r2SCAN+U gives CaAgCoF6 (space group P212121) an enthalpy of formation of -2.63 eV/atom.
DFT-r2SCAN predicts that intermetallic Fe2CoPt (space group P4/mmm) has an enthalpy of formation of -0.25 eV/atom.
r2SCAN+rVV10 predicts that yttrium zirconium sulfide (Y2ZrS5) (space group Pnma) has an enthalpy of formation of -2.22 eV/atom.
DFT-r2SCAN predicts that MgB2O4 (space group I422) has an enthalpy of formation of -2.54 eV/atom.
r2SCAN+U predicts that Mo4O3(PO4)2 (space group P-1) has an enthalpy of formation of -2.15 eV/atom.
DFT-PBEsol gives hafnium manganese gallium nitride (Hf3Mn2GaN) (space group Fd-3m) an enthalpy of formation of -0.75 eV/atom.
r2SCAN+rVV10 gives hafnium zirconium tin oxide (HfZrSnO5) (space group Cmc2_1) an enthalpy of formation of -2.99 eV/atom.
DFT-r2SCAN gives WFe3 (space group Cmcm) an enthalpy of formation of 0.15 eV/atom.
OFR2 gives manganese iron carbide (MnFe3C) (space group Pm-3m) an enthalpy of formation of 0.11 eV/atom.
r2SCAN+rVV10 predicts that InGeSb (space group C2/m) has an enthalpy of formation of 0.00 eV/atom.
r2SCAN+rVV10 gives In4Ga3P3Se6 (space group F222) an enthalpy of formation of -0.55 eV/atom.
DFT-r2SCAN gives strontium copper oxide (SrCu4O3) (space group P-1) an enthalpy of formation of -1.11 eV/atom.
DFT-r2SCAN predicts that scandium gallium oxide (Sc3Ga5O12) (space group Ia-3d) has an enthalpy of formation of -2.70 eV/atom.
r2SCAN+rVV10 predicts that thallium selenide (Tl2Se) (space group P6_3/mmc) has an enthalpy of formation of -0.39 eV/atom. As measured, Tl2Se (tetragonal, P4/n) has a formation enthalpy of -93.3 kJ/mol (298 K).
DFT-r2SCAN gives Mn3Cu (space group Pm-3m) an enthalpy of formation of 0.02 eV/atom.
rev-vdW-DF2 gives Bi4As2Se3 (space group P-3m1) an enthalpy of formation of -0.20 eV/atom.
r2SCAN+rVV10 gives Th3Sb4 (space group I-43d) an enthalpy of formation of -1.11 eV/atom.
HSEsol predicts that zinc nickel oxide (Zn2NiO3) (space group P-3m1) has an enthalpy of formation of -1.48 eV/atom.
DFT-r2SCAN predicts that Sc3GaN4 (space group R-3m) has an enthalpy of formation of -1.66 eV/atom.
r2SCAN+rVV10 predicts that tantalum sulfide (TaS3) (space group P2_1/m) has an enthalpy of formation of -0.96 eV/atom.
r2SCAN+rVV10 predicts that GaP3N6 (space group Pna2_1) has an enthalpy of formation of -0.57 eV/atom.
r2SCAN+rVV10 predicts that rubidium palladium chromium telluride (Rb2PdCr2Te4) (space group P4_2/nnm) has an enthalpy of formation of -0.63 eV/atom.
DFT-r2SCAN gives intermetallic W3Sn2 (space group Cmcm) (non-spin-polarized) an enthalpy of formation of 0.11 eV/atom.
DFT-r2SCAN predicts that NaCa6NiGe2O12 (space group R32) has an enthalpy of formation of -2.53 eV/atom.
DFT-r2SCAN predicts that zinc beryllium oxide (Zn4BeO5) (space group P2_1/c) has an enthalpy of formation of -1.85 eV/atom.
r2SCAN+rVV10 predicts that Pt3S2 (space group P-3m1) has an enthalpy of formation of -0.12 eV/atom.
DFT-r2SCAN predicts that platinum germanide (Pt4Ge) (space group P4/nbm) has an enthalpy of formation of -0.15 eV/atom.
DFT-r2SCAN predicts that intermetallic Mg2CrAu (space group C2/m) has an enthalpy of formation of -0.15 eV/atom.
DFT-r2SCAN predicts that lithium manganese gallium telluride (Li2Mn2GaTe5) (space group P2_1) has an enthalpy of formation of -0.65 eV/atom.
r2SCAN+U predicts that cobalt chromium zirconium oxide (CoCrZrO5) (space group Cc) has an enthalpy of formation of -2.44 eV/atom.
DFT-r2SCAN predicts that magnesium chromium oxide (MgCrO4) (space group Cmcm) has an enthalpy of formation of -2.29 eV/atom. Experiment gives MgCrO4 (phase not stated) a formation enthalpy of -321.1 kcal/mol (298 K).
DFT-r2SCAN predicts that protactinium scandium iridium antimonide (PaSc3Ir4Sb4) (space group P-43m) has an enthalpy of formation of -0.97 eV/atom.